First-principles data

We ran LAK on r2SCAN geometries on an In atom (bonded to 5 O; to 6 O without the defect; 3.59 Å from the defect) at an O vacancy holding one H (charge +1; as H on metal; the missing O was bonded to 2 Ga and 1 Zn; nearest metals Ga at 1.8 Å, Ga at 2.1 Å, Zn at 2.7 Å, In at 3.6 Å and In at 3.9 Å) in a-InGaZnO4 (low density, 5.24 g/cc) (remark: such values missed their lab check, which had only other elements; a learned potential made the glass) and found that its indium-115 quadrupolar coupling C_Q is -309 MHz.
We ran LAK on r2SCAN geometries on an In atom (bonded to 6 O; 2.62 Å from the defect) at interstitial H (charge +1; as a hydroxyl; nearest metals Zn at 2.3 Å, Zn at 2.4 Å, In at 2.6 Å, In at 2.6 Å and In at 2.8 Å) in amorphous multicomponent oxide with In, Ga and Zn cations in a mole ratio of 3:1:2 (remark: such values missed their lab check, which had only other elements; a learned potential made the glass) and found that its indium-115 quadrupolar coupling C_Q is 238 MHz.
We ran LAK on r2SCAN geometries on an In atom (bonded to 6 O; 3.85 Å from the defect) at an O vacancy holding two H (charge 0; as two H on metals; the missing O was bonded to 1 In, 1 Ga and 2 Zn; nearest metals Ga at 1.9 Å, Zn at 2.1 Å, Zn at 2.1 Å, In at 2.4 Å and Zn at 3.3 Å) in amorphous multicomponent oxide with In, Ga and Zn cations in a mole ratio of 2:1:3 (remark: such values missed their lab check, which had only other elements; a learned potential made the glass) and found that its indium-115 quadrupolar coupling C_Q is -260 MHz.
When an In atom (neighbours O at 2.19, 2.20, 2.24, 2.24 and 2.24 Å; H at 1.85 Å; nearest metal In at 3.28 Å; 1.85 Å from the defect) at interstitial H (charge -1; as H on metal; nearest metals In at 1.9 Å, In at 2.3 Å, In at 2.9 Å, Ga at 3.1 Å and Ga at 3.4 Å) in amorphous multicomponent oxide with In, Ga and Zn cations in a mole ratio of 10:1:1 is calculated with HSE06 on r2SCAN geometries (remark: such values missed their lab check, which had only other elements; a learned potential made the glass; usually not the lowest form at this charge), the indium-115 quadrupolar coupling C_Q is 245 MHz and the η (EFG) is 0.79.
When an In atom (bonded to 6 O at 2.05 to 2.31 Å) in amorphous indium gallium oxide with an atomic In:Ga ratio of 3:1 (quenched structure 1, no defects) is calculated with r²SCAN (remark: such values missed their lab check, which had only other elements; a learned potential made the glass), the indium-115 quadrupolar coupling C_Q is -243 MHz and the η (EFG) is 0.40.
When an In atom (neighbours O at 2.00, 2.05, 2.08 and 2.14 Å; nearest metal Zn at 2.86 Å; 2.61 Å from the defect) at interstitial H (charge +1; as a hydroxyl; nearest metals In at 2.6 Å, In at 2.7 Å, In at 2.8 Å, Ga at 2.8 Å and In at 3.0 Å) in amorphous multicomponent oxide with In, Ga and Zn cations in a mole ratio of 3:1:1 is calculated with LAK on r2SCAN geometries (remark: such values missed their lab check, which had only other elements; a learned potential made the glass), the indium-115 quadrupolar coupling C_Q is -296 MHz and the η (EFG) is 0.46.
When an In atom (bonded to 4 O and 1 H; to 5 O without the defect; 1.98 Å from the defect) at an O vacancy holding one H (charge +1; as H on metal; the missing O was bonded to 1 In and 4 Zn; nearest metals Zn at 1.8 Å, Zn at 2.2 Å, In at 2.2 Å, Zn at 2.6 Å and Zn at 2.7 Å) in amorphous In-Zn oxide (In:Zn = 1:5) is calculated with HSE06 on r2SCAN geometries (remark: such values missed their lab check, which had only other elements; a learned potential made the glass), the indium-115 quadrupolar coupling C_Q is 222 MHz.
We ran LAK on r2SCAN geometries on an In atom (bonded to 5 O and 1 H; to 5 O without the defect; 2.13 Å from the defect) at an O vacancy holding two H (charge 0; as two H on metals; the missing O was bonded to 1 In and 2 Ga; nearest metals Ga at 1.9 Å, Ga at 2.0 Å, In at 2.2 Å, In at 3.2 Å and Ga at 3.2 Å) in amorphous indium gallium oxide with an atomic In:Ga ratio of 1:1 (remark: such values missed their lab check, which had only other elements; a learned potential made the glass) and found that its indium-115 quadrupolar coupling C_Q is -152 MHz.
We ran LAK on r2SCAN geometries on an In atom (bonded to 6 O; 3.96 Å from the defect) at an O vacancy (charge +2; the missing O was bonded to 1 In and 2 Ga; nearest metals Ga at 2.1 Å, In at 2.4 Å, Ga at 2.6 Å, In at 3.3 Å and In at 3.3 Å) in amorphous indium gallium oxide with an atomic In:Ga ratio of 2:1 (remark: such values missed their lab check, which had only other elements; a learned potential made the glass; the sign means little, as η is near 1) and found that its indium-115 quadrupolar coupling C_Q is 107 MHz.
When an In atom (bonded to 5 O; 1.79 Å from the defect) at an O vacancy holding one H (charge -1; as H on metal; the missing O was bonded to 2 In and 1 Ga; nearest metals In at 1.7 Å, In at 1.8 Å, In at 2.1 Å, In at 3.0 Å and In at 3.6 Å) in amorphous In-Ga-Zn oxide (In:Ga:Zn = 4:1:1) is calculated with r²SCAN (remark: such values missed their lab check, which had only other elements; a learned potential made the glass; it may ionize in a larger cell; metals trap two of the electrons, and in HSE06 such forms are almost never as stable as charge +1), the indium-115 quadrupolar coupling C_Q is 122 MHz and the η (EFG) is 0.78.
We ran r²SCAN on an In atom (bonded to 6 O; 3.46 Å from the defect) at interstitial H (charge +1; as a hydroxyl; nearest metals In at 2.7 Å, In at 2.8 Å, In at 3.1 Å, In at 3.2 Å and In at 3.2 Å) in In2O3 (amorphous) (remark: such values missed their lab check, which had only other elements; a learned potential made the glass; includes a lasting rearrangement of the glass) and found that its indium-115 quadrupolar coupling C_Q is -262 MHz and its η (EFG) is 0.55.
When an In atom (bonded to 6 O; 2.61 Å from the defect) at interstitial H (charge -1; as a hydroxyl; nearest metals In at 2.6 Å, In at 2.7 Å, In at 2.7 Å, Zn at 2.8 Å and Ga at 2.9 Å) in amorphous multicomponent oxide with In, Ga and Zn cations in a mole ratio of 5:1:6 is calculated with HSE06 on r2SCAN geometries (remark: such values missed their lab check, which had only other elements; a learned potential made the glass; metals trap two of the electrons, and in HSE06 such forms are almost never as stable as charge +1; includes a lasting rearrangement of the glass), the indium-115 quadrupolar coupling C_Q is 145 MHz.
We ran HSE06 on r2SCAN geometries on an In atom (bonded to 6 O at 2.10 to 2.40 Å) in amorphous In-Ga-Zn oxide (In:Ga:Zn = 2:1:1) (defect-free, quenched sample 4) (remark: such values missed their lab check, which had only other elements; a learned potential made the glass) and found that its indium-115 quadrupolar coupling C_Q is -90 MHz.
When an In atom (bonded to 6 O; 3.93 Å from the defect) at an O vacancy holding one H (charge +1; as H on metal; the missing O was bonded to 3 In and 1 Zn; nearest metals Zn at 2.0 Å, In at 2.2 Å, In at 2.2 Å, In at 2.7 Å and Zn at 3.3 Å) in amorphous indium zinc oxide with an atomic In:Zn ratio of 1:1 is calculated with LAK on r2SCAN geometries (remark: such values missed their lab check, which had only other elements; a learned potential made the glass), the indium-115 quadrupolar coupling C_Q is -173 MHz.
We ran r²SCAN on an In atom (with a share of the trapped electrons; neighbours O at 2.14, 2.15 and 2.26 Å; nearest metal Zn at 2.53 Å; 2.33 Å from the defect) at an O vacancy holding one H (charge -1; as H on metal; the missing O was bonded to 1 In, 1 Ga and 2 Zn; nearest metals Zn at 2.1 Å, In at 2.3 Å, Zn at 2.3 Å, Ga at 2.5 Å and Ga at 3.4 Å) in amorphous In-Ga-Zn oxide (In:Ga:Zn = 1:1:2) (remark: such values missed their lab check, which had only other elements; a learned potential made the glass; metals trap two of the electrons, and in HSE06 such forms are almost never as stable as charge +1; includes a lasting rearrangement of the glass) and found that its indium-115 quadrupolar coupling C_Q is -320 MHz and its η (EFG) is 0.43.
When an In atom (bonded to 5 O; 3.70 Å from the defect) at an O vacancy holding two H (charge +2; as one H on metal and a hydroxyl; the missing O was bonded to 3 In and 1 Ga; nearest metals Ga at 1.8 Å, In at 2.3 Å, In at 2.3 Å, In at 2.3 Å and In at 3.5 Å) in amorphous multicomponent oxide with In, Ga and Zn cations in a mole ratio of 5:1:3 is calculated with LAK on r2SCAN geometries (remark: such values missed their lab check, which had only other elements; a learned potential made the glass), the indium-115 quadrupolar coupling C_Q is -293 MHz.